Computed values

* Mn2PtNiSb2 (space group P-62m): PBE net magnetization 1.19 Bohr magnetons per atom
* TaVSe5 (space group I4mm), at 1.5 GPa: PBEsol net magnetization 0.00 Bohr magnetons per atom
* La2CoAlO6 (space group P4/mmm): PBE net magnetization 0.11 Bohr magnetons per atom
* Li3CaMnP3 (space group R-3): PBE net magnetization 0.00 Bohr magnetons per atom
* Ni4N (space group Pm-3m), -0.5% biaxial strain in the (110) plane: r2SCAN net magnetization 0.38 Bohr magnetons per atom
* MnCoPt3Fe3 (space group P-4m2): r2SCAN net magnetization 1.97 Bohr magnetons per atom
* Cu2FeGeS4 (space group Fmm2), +3% shear strain between [010] and [001]: PBE net magnetization 0.00 Bohr magnetons per atom
* Cr4OTe3Cl4 (space group Pmm2): PBE net magnetization 1.06 Bohr magnetons per atom
* Sr2Mn2O5 (space group P4/mmm), spins alternating (100) planes: LAK net magnetization 0.00 Bohr magnetons per atom
* Fe2Co2PtNi7 (space group Pmm2): PBE net magnetization 1.12 Bohr magnetons per atom
* FeCo2NiB2 (space group Cm), -1% biaxial strain in the (010) plane: PBEsol (remark: doubtful) net magnetization 0.58 Bohr magnetons per atom
* TiTaO4 (space group P-4m2), at 16 GPa: HSE06 net magnetization 0.17 Bohr magnetons per atom
* ZnMn2O4 (space group Imma), +0.5% biaxial strain in the (001) plane: MS2 net magnetization 0.29 Bohr magnetons per atom
* Rh5Co2Zn5C3 (space group Pmma): PBE net magnetization 0.00 Bohr magnetons per atom
* VN (space group Fm-3m), on the lattice of NbN: PBE (remark: doubtful) net magnetization 0.74 Bohr magnetons per atom
* Mn3Fe3GaGe (space group P4mm), +2.25% biaxial strain in the (001) plane: LDA net magnetization 1.71 Bohr magnetons per atom